Within PBEsol ΔSCF on r2SCAN+rVV10 geometries, a surface O atom (bonded to Zn, and to Ta of the adsorbate; accepting an H bond from O; level with the adsorbate-free surface's top heavy atom) beside the adsorbed product of the step O-H* + Ta(NMe2)5 → O-Ta(NMe2)4* + HNMe2 on hydroxylated wurtzite ZnO(10-10), with 3.0 terminal OH, 3.0 bridging OH and 3.0 H2O per nm² (coverage 0.75 per nm²) (remark: its lab check passed, but had no case like this; the product may have lower forms) is found to have a binding energy E$_b$ of the oxygen 1s level with respect to the vacuum level of the surface without adsorbates (calibrated to one measured line) of 534.88 eV and an O 1s chemical shift referenced to the substrate's own O 1s line of -0.16 eV.
A surface O atom (bonded to 2 H and In; donating 2 H bonds to O; 0.9 Å above the adsorbate-free surface's top heavy atom) beside reacted HCOOH (split into CHO2 (on In) and H (on O)) on In$_2$O$_3$(111) (bixbyite, hydroxylated, bridging OH: 3.4 nm⁻²) (θ = 0.56 nm⁻²) was studied in r2SCAN ΔSCF on r2SCAN+rVV10 geometries (remark: other products may be lower), where its binding energy E$_b$ of the oxygen 1s level with respect to the vacuum level of the surface without adsorbates (calibrated to one measured line) equals 537.76 eV, its O 1s chemical shift referenced to the substrate's own O 1s line equals 3.89 eV, its O 1s initial-state shift vs. the substrate line equals 1.90 eV and its ΔBE_final(O 1s) vs. substrate peak equals 1.99 eV.
Within r2SCAN ΔSCF on r2SCAN+rVV10 geometries, a surface O atom (bonded to 2 H and Hf; donating an H bond to Cl, donating an H bond to O; 1.2 Å below the adsorbate-free surface's top heavy atom) beside intact adsorbed GaCl3 on amorphous HfO$_2$ surface with OH at an areal density of 6.7 nm⁻² (θ = 0.84 nm⁻²) (remark: its lab check passed, but had no case like this; one small patch, and a learned potential made the glass; a bond of the surface opens) is found to have a binding energy E$_b$ of the oxygen 1s level with respect to the vacuum level of the surface without adsorbates (calibrated to one measured line) of 537.70 eV, an O 1s chemical shift referenced to the substrate's own O 1s line of 3.36 eV, an O 1s initial-state shift vs. the substrate line of 1.81 eV and a ΔBE_final(O 1s) vs. substrate peak of 1.55 eV.
A surface O atom (bonded to 2 Al, and to Hf of the adsorbate; level with the adsorbate-free surface's top heavy atom; O-Al 1.82 to 1.97 Å, O-adsorbate Hf 1.90 Å) beside the adsorbed product of the step O-H* + O-HfCl3* → (O)2HfCl2* + HCl (earlier: HfCl4 binds at O-H and loses Cl as HCl) on hydroxyl-terminated α-Al$_2$O$_3$(0001) at a bridging OH coverage of 15.3 nm⁻² (θ = 0.73 nm⁻²) was studied in r2SCAN ΔSCF on r2SCAN+rVV10 geometries (remark: its lab check passed, but had no case like this; the product may have lower forms), where its binding energy E$_b$ of the oxygen 1s level with respect to the vacuum level of the surface without adsorbates (calibrated to one measured line) equals 534.59 eV, its O 1s chemical shift referenced to the substrate's own O 1s line equals 0.35 eV, its O 1s initial-state shift vs. the substrate line equals 0.50 eV and its ΔBE_final(O 1s) vs. substrate peak equals -0.15 eV.
An O atom (bonded to C and Si, and to Si of the surface) of intact adsorbed SiPh(OMe)3 on dehydrated amorphous SiO$_2$ with strained, exposed Si sites and 1.4 free OH/nm² (θ = 0.69 nm⁻²) was studied in HSE06 ΔSCF on r2SCAN+rVV10 geometries (remark: its lab check passed, but had no case like this; one small patch, and a learned potential made the glass; the surface is metastable, as it has a lower form; at best metastable, as a reacted form is lower), where its binding energy E$_b$ of the oxygen 1s level with respect to the vacuum level of the surface without adsorbates (calibrated to one measured line) equals 540.00 eV and its O 1s chemical shift referenced to the substrate's own O 1s line equals 1.84 eV.
Within r2SCAN ΔSCF on r2SCAN+rVV10 geometries, an O atom (bonded to C; one of 2 alike) of intact adsorbed dicobalt hexacarbonyl tert-butylacetylene on bare Mo(110) slab (θ = 0.65 nm⁻²) (remark: its lab check passed, but had no case like this; partly dissociated, with a bond stretched by over 18%; a charge-transfer final state, so the main line may lie higher) is found to have a binding energy of the O 1s photoemission line (zero at the Fermi level, calibrated using one measured line) of 532.63 eV.
An O atom (in CO; bonded to C) of reacted Co(CO)3(NO) (split into C2CoNO3 (on Ir) and CO (on Ir)) on bare Ir(111) slab (θ = 0.98 nm⁻²) was studied in RPBE ΔSCF on r2SCAN+rVV10 geometries (remark: its lab check passed, but had no case like this; other products may be lower), where its binding energy of the O 1s photoemission line (zero at the Fermi level, calibrated using one measured line) equals 532.05 eV.
An O atom (in C5H7O2; bonded to C, and to 2 La of the surface) of reacted acetylacetone (enol) (split into C5H7O2 (on La) and H (on O)) on hydroxylated hexagonal La2O3(0001), with 10.0 OH per nm² (coverage 0.83 per nm²) was studied in PBEsol ΔSCF on r2SCAN+rVV10 geometries (remark: its lab check passed, but had no case like this; one of several forms of this termination; the surface is metastable, as it has a lower form; other products may be lower; a little less sure, as it converged slowly), where its binding energy E$_b$ of the oxygen 1s level with respect to the vacuum level of the surface without adsorbates (calibrated to one measured line) equals 535.35 eV.
Within PBEsol ΔSCF on r2SCAN+rVV10 geometries, an O atom (bonded to C and Si, and to Zr of the surface; one of 3 alike) of intact adsorbed Si(OEt)4 on monoclinic ZrO$_2$(-111) hydroxylated to 4.5 bridged OH groups/nm² (θ = 0.75 nm⁻²) (remark: its lab check passed, but had no case like this; a bond of the surface opens) is found to have a binding energy E$_b$ of the oxygen 1s level with respect to the vacuum level of the surface without adsorbates (calibrated to one measured line) of 537.21 eV and an O 1s chemical shift referenced to the substrate's own O 1s line of 2.38 eV.
A surface O atom (bonded to Ga, and to Mo of the adsorbate; 1.7 Å below the adsorbate-free surface's top heavy atom) beside intact adsorbed MoF6 on OH-covered β-Ga$_2$O$_3$(010) (terminal hydroxyl density 5.8 nm⁻², bridging hydroxyl density 5.8 nm⁻²) (θ = 0.73 nm⁻²) was studied in PBEsol ΔSCF on r2SCAN+rVV10 geometries (remark: its lab check passed, but had no case like this; at best metastable, as a reacted form is lower; a bond of the surface opens; less sure, as electrons probably drifted into a level that the hole pulls down), where its binding energy E$_b$ of the oxygen 1s level with respect to the vacuum level of the surface without adsorbates (calibrated to one measured line) equals 537.05 eV and its O 1s chemical shift referenced to the substrate's own O 1s line equals 1.28 eV.
Within r2SCAN ΔSCF on r2SCAN+rVV10 geometries, an O atom (bonded to H and C; donating an H bond to O) of intact adsorbed EtCOOH on hydroxylated anatase TiO2(001), with 4.7 terminal OH per nm² (coverage 0.78 per nm²) (remark: the real surface's full reconstruction is left out) is found to have a binding energy E$_b$ of the oxygen 1s level with respect to the vacuum level of the surface without adsorbates (calibrated to one measured line) of 538.48 eV, an O 1s chemical shift referenced to the substrate's own O 1s line of 2.83 eV, an O 1s initial-state shift vs. the substrate line of 0.92 eV and a ΔBE_final(O 1s) vs. substrate peak of 1.91 eV.
A surface O atom (bonded to Ge, and to Si of the adsorbate; 0.1 Å above the adsorbate-free surface's top heavy atom) beside the adsorbed product of the step O-H* + SiH2Cl2 → O-SiH2Cl* + HCl on Ge(100)-(2×1) with every dimer capped by one OH and one H, the OH groups aligned on one side of the row (θ = 0.78 nm⁻²) was studied in r2SCAN ΔSCF on r2SCAN+rVV10 geometries (remark: its lab check passed, but had no case like this; the product may have lower forms), where its binding energy E$_b$ of the oxygen 1s level with respect to the vacuum level of the surface without adsorbates (calibrated to one measured line) equals 535.87 eV.
Within PBEsol ΔSCF on r2SCAN geometries, an O atom (bonded to 3 Hf at 2.07 to 2.16 Å; 4.0 Å from the defect's centre; 4.4 Å into the monoclinic HfO2(010) from the electrode's outer plane) at C on O's site (1.4 Å outside the electrode's outer plane) in a stack of monoclinic HfO$_2$(010) between tungsten(110) electrodes (remark: atoms' shifts narrowly missed their lab check; one small model of the interface; atoms move off their sites; the oxide's binding energies are probably too high) is found to have an O 1s CEBE (zero at E$_F$, scale calibrated to one measured line) of 530.95 eV.
An O atom (bonded to C, and to 3 Ta of the surface) of intact adsorbed acetic acid on bare Ta(110) (coverage 0.81 per nm²) was studied in PBEsol ΔSCF on r2SCAN+rVV10 geometries (remark: at best metastable, as a reacted form is lower), where its binding energy of the O 1s photoemission line (zero at the Fermi level, calibrated using one measured line) equals 532.34 eV.
A surface O atom (bonded to 2 Sn, and to Zn of the adsorbate; 0.7 Å below the adsorbate-free surface's top heavy atom) beside the adsorbed product of the step O-ZnEt* + H2O → O-Zn(OH)* + C2H6 (earlier: ZnEt2 binds at O-H and loses Et as C2H6) on hydroxylated rutile SnO$_2$(110) with terminal OH groups at 4.7 per nm² and bridging OH groups at 4.7 per nm² (θ = 0.78 nm⁻²) was studied in HSE06 ΔSCF on r2SCAN+rVV10 geometries (remark: its lab check passed, but had no case like this; the product may have lower forms), where its binding energy E$_b$ of the oxygen 1s level with respect to the vacuum level of the surface without adsorbates (calibrated to one measured line) equals 536.17 eV and its O 1s chemical shift referenced to the substrate's own O 1s line equals 0.13 eV.